DFT results

HfV3O8 in Cm by PBEsol → magnetic moment 0.25 Bohr magnetons per atom